Computed values

According to AM05, In2Ag12AlGa (I4/mmm) (remark: doubtful: it includes the strain energy of another functional's geometry) has an energy of mixing from InAg6Al and InAg6Ga in the P4/mmm structure of 0.694 meV/atom.